Computed values

Q: What does GGA-PBE give for OsCeSi3 (I4mm, tetragonal)?
A: The calculated band-gap energy is 0.00 eV.

Task: estimate the HSE06 result for ordered BeBr0.5Cl1.5 (Pmn2_1, orthorhombic).
Answer: net magnetic moment μ 0.00 μ_B/atom

Q: What does r2SCAN+rVV10 give for CrPbRb2Br6 (P-1, triclinic)?
A: The calculated smallest direct band-gap energy Eg,dir is 1.42 eV.

Task: estimate the r2SCAN+rVV10 result for FeCaSbBr7 (P-1, triclinic).
Answer: D_calc 4.08 g/cm³, energy above the lowest-energy combination of other phases 52 meV/atom and cohesive energy per atom 3.14 eV/atom

Task: estimate the r2SCAN+rVV10 result for HgTl2Sb2Te5 (P3m1, trigonal).
Answer: calculated band-gap energy 0.43 eV

Q: What does HSEsol give for TlAl2TeBr5 (P-1)?
A: The net magnetic moment μ is 0.00 μ_B/atom.

Q: What does r²SCAN give for Ag2BaKO4 (P4/mmm, tetragonal) (remark: the crystal is unstable)?
A: The O2 release energy is -0.28 eV per molecule.

Task: estimate the r2SCAN+rVV10 result for K2PdI4 (potassium tetraiodopalladate(II)) (P4/mmm, tetragonal).
Answer: D_calc 4.05 g/cm³, energy above the lowest-energy combination of other phases 34 meV/atom and cohesive energy per atom 2.78 eV/atom

Q: What does r²SCAN give for LuNbO4 (I41/amd)?
A: The net magnetic moment μ is 0.00 μ_B/atom.

Q: What does GGA-PBE give for Yb7Na2As6 (R-3, rhombohedral)?
A: The D_calc is 7.21 g/cm³, the energy above the lowest-energy combination of other phases is 68 meV/atom, the cohesive energy per atom is 3.15 eV/atom and the density of states at the Fermi level is 1.98 per eV per atom.

Task: estimate the r²SCAN result for CsSbF6 (caesium hexafluoroantimonate) (R-3, rhombohedral).
Answer: net magnetic moment μ 0.00 μ_B/atom

Q: What does HSE06 give for Na4SiO4 (tetrasodium silicate) (Fddd, orthorhombic)?
A: The calculated smallest direct band-gap energy Eg,dir is 4.75 eV.

Task: estimate the PBE+U result for GaFeF6 (Imma, orthorhombic).
Answer: V/N 17.3 Å^3/atom

Q: What does GGA-PBE give for ZrPt (Cmcm)?
A: The modulus of elasticity in shear is 54.5 GPa and the Young's modulus is 147 GPa.

Q: What does r²SCAN give for VAlLiO3 (C2/m, monoclinic)?
A: The maximum on-site magnetic moment is 2.10 μB, the μ0M is 0.00 T and the energy advantage of parallel spin alignment over the best alternative arrangement is -274 meV per magnetic atom.

Q: What does r2SCAN+rVV10 give for VNICl3 (P-1, triclinic)?
A: The net magnetic moment μ is 0.00 μ_B/atom.